[optB88-vdW] Mg5S2Se2Te (I-4m2): conduction-band effective mass = 0.21 mₑ
[LDA] SnPbO2 (Cmc21): atomic volume = 17.0 A^3/atom
[PET-OMAD-S (machine-learned potential)] Al5AsSb4 (P4/mmm): atomic volume = 20.9 A^3/atom
[PBEsol] GeHfO2S (P4/mmm): conduction-band effective mass = 0.17 mₑ
[r²SCAN] Pb2FeNbO6 (P4/mmm) (remark: not the ground state; doubtful: it includes the strain energy of another functional's geometry): formation energy per atom = -1.93 eV per atom
[PBE] Cd2SSe (Cm), -0.5% isotropic strain within the (100) plane: unit cell dimension a = 15.87 Å, unit-cell edge length b = 4.259 Å, lattice constant c = 10.14 Å, mass density = 5.058 g/cm3, mean nearest-neighbor separation = 2.590 Å, distance from selenium to the closest atom in its first coordination shell = 2.644 Å
[SevenNet-0 (machine-learned potential)] Sc2InAlO6 (P-6m2): formation energy per atom = -2.85 eV per atom
[PBE] YGaAlN3 (Imm2), under 4 GPa: direction-averaged hole mass m_h (harmonic mean) = 0.435 mₑ
[vdW-DF-cx] wurtzite BN (remark: doubtful: it includes the strain energy of another functional's geometry): relative total energy (Fmm2 phase taken as zero) = -29.64 meV/atom
[revTPSS] MnFe2Pt (Pmm2), uniaxially strained by -1.5% along [010]: net spin moment = 2.35 μ_B/atom
[PET-OMAD-S (machine-learned potential)] MgZn5O6 (P3m1), -1% isotropic strain within the (0001) plane: E_strain = 1.680 meV/atom, average in-plane stress (σ_xx + σ_yy)/2 (tensile > 0) = -2.235 GPa
[rVV10] hexagonal GeSb4Te7 (P-3m1), +1% isotropic strain within the (0001) plane: E_strain = 1.351 meV/atom, average in-plane stress (σ_xx + σ_yy)/2 (tensile > 0) = 0.649 GPa